Calculated properties

## FeCaSi₂ (space group P2₁/m, no. 11)
r2SCAN results
states at the Fermi level per eV per atom of its element (Ca 3d): 0.25
states at the Fermi level per eV per atom of its element (Fe 3d): 0.80
states at the Fermi level per eV per atom of its element (Si 3p): 0.20

## RhMn₃S₆ (space group R3̄, no. 148)
r2SCAN results
states at the Fermi level per eV per atom of its element (Mn 3d): 0.44
states at the Fermi level per eV per atom of its element (Rh 4d): 0.53
states at the Fermi level per eV per atom of its element (S 3p): 0.33

## Al₂AgLa₂ (space group C2/m, no. 12)
r2SCAN results
states at the Fermi level per eV per atom of its element (La 5d): 0.94
states at the Fermi level per eV per atom of its element (La 4f): 0.094
states at the Fermi level per eV per atom of its element (Ag 4d): 0.067
states at the Fermi level per eV per atom of its element (Al 3p): 0.63

## IrRu₄Co (space group Amm2, no. 38)
r2SCAN results
states at the Fermi level per eV per atom of its element (Co 3d): 0.99
states at the Fermi level per eV per atom of its element (Ru 4d): 0.78
states at the Fermi level per eV per atom of its element (Ir 5d): 0.62

## SnCuNd (space group P6₃mc, no. 186)
r2SCAN results
states at the Fermi level per eV per atom of its element (Nd 5d): 0.28
states at the Fermi level per eV per atom of its element (Cu 3d): 0.042
states at the Fermi level per eV per atom of its element (Sn 5s): 0.002
states at the Fermi level per eV per atom of its element (Sn 5p): 0.083

## Y₃CaSb₄ (space group P2/c, no. 13)
r2SCAN+rVV10 results
states at the Fermi level per eV per atom of its element (Ca 3d): 0.21
states at the Fermi level per eV per atom of its element (Y 4d): 0.18
states at the Fermi level per eV per atom of its element (Sb 5s): 0.003
states at the Fermi level per eV per atom of its element (Sb 5p): 0.47

## Ni₂TaB₂ (space group I4/mmm, no. 139)
r2SCAN results
states at the Fermi level per eV per atom of its element (Ta 5d): 0.56
states at the Fermi level per eV per atom of its element (Ni 3d): 0.54
states at the Fermi level per eV per atom of its element (B 2p): 0.16

## CuNi₂Hf (space group I4/mmm, no. 139)
r2SCAN results
states at the Fermi level per eV per atom of its element (Hf 5d): 0.58
states at the Fermi level per eV per atom of its element (Ni 3d): 0.22
states at the Fermi level per eV per atom of its element (Cu 3d): 0.094

## HfRu2Zn (space group P4/mmm)
r2SCAN results
states at the Fermi level per eV per atom of its element (Hf 5d): 0.26
states at the Fermi level per eV per atom of its element (Ru 4d): 1.30
states at the Fermi level per eV per atom of its element (Zn 3d): 0.040

## La3Ag4Zn2 (space group C2/m)
r2SCAN results
states at the Fermi level per eV per atom of its element (La 5d): 1.26
states at the Fermi level per eV per atom of its element (La 4f): 0.15
states at the Fermi level per eV per atom of its element (Ag 4d): 0.041
states at the Fermi level per eV per atom of its element (Zn 3d): 0.007

## CaAu8Ga2 (space group C2/m)
r2SCAN results
states at the Fermi level per eV per atom of its element (Ca 3d): 0.20
states at the Fermi level per eV per atom of its element (Au 5d): 0.071
states at the Fermi level per eV per atom of its element (Ga 4s): 0.12
states at the Fermi level per eV per atom of its element (Ga 4p): 0.32

## MnCu₂AgS₄ (space group I4̄2m, no. 121)
r2SCAN results
states at the Fermi level per eV per atom of its element (Ag 4d): 0.17
states at the Fermi level per eV per atom of its element (Cu 3d): 0.47
states at the Fermi level per eV per atom of its element (Mn 3d): 0.50
states at the Fermi level per eV per atom of its element (S 3p): 0.49

## α-Ta₅Si₃ (space group I4/mcm, no. 140)
r2SCAN results
states at the Fermi level per eV per atom of its element (Ta 5d): 0.53
states at the Fermi level per eV per atom of its element (Si 3p): 0.099

## AuLa₅Ge₃ (space group P6̄2m, no. 189)
r2SCAN results
states at the Fermi level per eV per atom of its element (La 5d): 0.65
states at the Fermi level per eV per atom of its element (La 4f): 0.058
states at the Fermi level per eV per atom of its element (Au 5d): 0.031
states at the Fermi level per eV per atom of its element (Ge 4s): 0.011
states at the Fermi level per eV per atom of its element (Ge 4p): 0.15

## Rh₅MnTi₄ (space group P4/mmm, no. 123)
r2SCAN results
states at the Fermi level per eV per atom of its element (Ti 3d): 1.13
states at the Fermi level per eV per atom of its element (Mn 3d): 0.15
states at the Fermi level per eV per atom of its element (Rh 4d): 0.59

## Al₆AgTi (space group P6̄m2, no. 187)
r2SCAN results
states at the Fermi level per eV per atom of its element (Ti 3d): 1.20
states at the Fermi level per eV per atom of its element (Ag 4d): 0.050
states at the Fermi level per eV per atom of its element (Al 3p): 0.19